DFT results

When the initial uptake of tricarbonyl(trimethylenemethane)ruthenium after the inhibitor benzotriazole (100 Pa; a layer with a one-molecule gap in each cell wherever it stays) on bare Ru(0001) vs. a-SiO2 (4.1 OH/nm²) (under 10 Pa of precursor) is calculated with transition-state theory on rev-vdW-DF2//r²SCAN+rVV10 (no better than guessing on published processes) (remark: this method missed its lab check on sticking probabilities; first steps on ideal surfaces, not a film's selectivity; one patch of a glass that a learned potential made; the reference surface relaxed to a lower form; the slab has a lower form; this approach missed its lab check on selectivity; uptake on Ru(0001) may be too high; uptake on SiO2 may be too low), the base-10 logarithm of the uptake rate on Ru(0001) relative to SiO2 at 150 °C is 15.5 and the base-10 logarithm of the uptake rate on Ru(0001) relative to SiO2 at 250 °C is 13.9.